Computed values

| Compound | Space group | Case | Method | Remark | Result |
|---|---|---|---|---|---|
| Ag8As | I4/mmm | Au substituting for Ag (next to 10 Ag and 2 As), 1 in 24 | PBEsol | - | density of states within about 0.4 eV of the Fermi energy 0.303 states/eV per atom |
| ZrNbCN | P3m1 | - | HSE06 | - | heat of formation -1.0 eV per atom |
| UWC2 | Pnma | (010) surface, 8.0 Å film | PBEsol+SOC | doubtful: it includes the strain energy of another functional's geometry | surface energy 3.3 J m-2 |
| La2Ti2SiO9 | C2/m | V substituting for Ti (site 1 of 2), 1 in 4 | HSE06 | doubtful | theoretical largest spacing between adjacent energy levels near the Fermi level 2.782 eV; total magnetic moment per cell 1 Bohr magnetons |